Computed values

CsCdP in P63/mmc by DFT (PBEsol) → harmonic mean of the directional hole effective masses 0.086 m_0, Hill shear modulus 19.94 GPa, Hill-averaged Young's modulus 49.50 GPa, C11 82.92 GPa, C12 30.72 GPa
YCuSSe in Cmm2 by r2SCAN+SOC → calculated energy band gap 1.19 eV
WO3 in Pm-3m, +4.5% shear strain between [001] and [110] by HSE06 hybrid DFT → min. optical phonon freq. at Γ (imag. as negative) -346.3 1/cm
tetragonal LiZn2GaO4 in I-42m, #121 by DFT (PBEsol) → B0 116 GPa
tetragonal W4Ru in I4/m, #87 by PET-OMAD-S (machine-learned potential) → min. optical phonon freq. at Γ (imag. as negative) 124.0 1/cm
CuTl3P2Te2 in P-4m2 by PET-OMat-S+D3(BJ) (machine-learned potential) → atomic volume 29.2 A^3/atom
trigonal In2Ga2AsP3 in P3m1, #156, cell parameters taken from In2Al2AsP3 by TASK → calculated Eg (direct) 1.080 eV
tetragonal HfV2N in P4/nmm, #129 by SevenNet-l3i5 (machine-learned potential) (remark: without LO-TO splitting) → highest phonon wavenumber at q = 0 (without LO–TO splitting) 595 1/cm